Calculated properties

compound & system & functional & remark & result \\
\hline
an N dangling bond (backed by three Ga) near the interface of Al2O3 on GaN(0001) & 1.1 Å into the GaN from interface 2, the N face, (000-1), of GaN against Al2O3, total charge 0, reaction: among the atoms of N• + H2, a step that breaks N-H and forms N-H & HSE06 & one path at one site in one model; a more direct path may be much lower; the dangling bond's spin starts on another atom; not checked against measurements & activation barrier in the forward direction 0.60 eV; backward barrier 0.60 eV \\
regular Si-N bond near the interface of nitrided SiO2 on the polar faces of 4H-SiC & 0.3 Å into the amorphous SiO2 from interface 1, the Si face, (0001), of 4H-SiC against nitrided SiO2, total charge 0, reaction: Si-N + H2 → Si-H + H-N & HISS & one path at one site in one model; more than one step, with one saddle converged; not checked against measurements & activation barrier in the forward direction 2.08 eV; backward barrier 1.42 eV \\
Si dangling bond (backed by two O and one Ge) near the interface of SiO2 on Ge(001) & 1.1 Å into the amorphous SiO2 from interface 2, total charge 0, reaction: Si-H → bare Si + H in a nearby bond & RPBE & one path at one site in one model; a route with other bond changes is lower; the same calculation in HSE06 missed its lab check & activation barrier in the forward direction 3.09 eV; backward barrier 0.91 eV \\
As_2O≡Ga• centre near the interface of Al$_{2}$O$_{3}$ on Ga-terminated GaAs(001) & 0.5 Å into the GaAs from interface 2, the lower cation-terminated (001) face of GaAs against Al2O3, total charge 0, reaction: Ga• + HF → Ga-F + H & r2SCAN & one path at one site in one model; the released atom ends up bonded, not free; not checked against measurements & activation barrier in the forward direction 0.11 eV \\
regular network Hf-O bond near the interface of a-Al$_{2}$O$_{3}$ with an a-HfO$_{2}$ overlayer & 1.3 Å into the amorphous HfO2 from interface 1, total charge 0, reaction: Hf-O + H2 → Hf-H + H-O & RPBE & one path at one site in one model; the bonds that change differ from those named; not checked against measurements & activation barrier in the forward direction 0.15 eV; backward barrier 0.69 eV; reaction energy, ΔE -0.55 eV \\
C dangling bond (backed by three C) near the interface of SiO2 on diamond(111) & 0.7 Å into the diamond from interface 1, total charge 0, reaction: C• + H2 → C-H + H & HISS & one path at one site in one model; not checked against measurements & activation barrier in the forward direction 0.66 eV; backward barrier 0.68 eV; reaction energy, ΔE -0.02 eV \\
an N dangling bond (backed by three Ga) near the interface of SiO2 on the polar faces of Al0.25Ga0.75N & 1.0 Å into the Al0.25Ga0.75N from interface 2, the N face, (000-1), of Al0.25Ga0.75N against SiO2, total charge 0, reaction: N• + H2 → N-H + H & HSE06 & one path at one site in one model; not checked against measurements & activation barrier in the forward direction 0.39 eV; backward barrier 0.98 eV; reaction energy, ΔE -0.59 eV \\
Si dangling bond with two Si and one O back bonds near the interface of Si(001) with a HfO$_{2}$/SiO$_{2}$ stack & 0.6 Å into the Si from interface 1, the upper (001) face of Si against SiO2, total charge 0, reaction: Si-Cl + H2O → Si-OH + HCl & HSE06 & one path at one site in one model; the bonds that change differ from those named; not checked against measurements & activation barrier in the forward direction 0.47 eV; backward barrier 3.14 eV; reaction energy, ΔE -2.68 eV \\
a Ge dangling bond (backed by three Ge) near the interface of GeO2 on Ge(001) & 1.5 Å into the Ge from interface 2, total charge 0, reaction: Ge• + H2 → Ge-H + H & HISS & one path at one site in one model; the released atom ends up bonded, not free; the reactants have a lower arrangement; not checked against measurements & activation barrier in the forward direction 0.95 eV; reaction energy, ΔE 0.75 eV \\
ordinary oxygen site in the vicinity of the interface of amorphous Al$_{2}$O$_{3}$ on amorphous InGaZn$_{4}$O$_{7}$ & 6.7 Å into the amorphous InGaZn4O7 from interface 2, total charge +1, reaction: O-H → H on another O, sought towards the channel's middle & HSE06 & one path at one site in one model; not checked against measurements & activation barrier in the forward direction 0.80 eV \\
a regular Al-O bond near the interface of Al2O3 on Ge(001) & 0.9 Å into the amorphous Al2O3 from interface 1, the upper (001) face of Ge against Al2O3, total charge 0, reaction: Al-O + H2 → Al-H + H-O & HSE06 & one path at one site in one model; not checked against measurements & activation barrier in the forward direction 2.20 eV; backward barrier 0.07 eV; reaction energy, ΔE 2.13 eV \\
near-interface N dangling bond back-bonded to two Si and one Ga for Si$_{3}$N$_{4}$ on polar GaN faces & 1.3 Å into the amorphous Si3N4 from interface 1, the Ga face, (0001), of GaN against Si3N4, total charge 0, reaction: N• + H2 → N-H + H & HSE06 & one path at one site in one model; the start was held apart, and is no minimum; the H2 is bound to the site; the released atom ends up bonded, not free; a doubtful saddle; no saddle lies above both ends; not checked against measurements & activation barrier in the forward direction 0.00 eV \\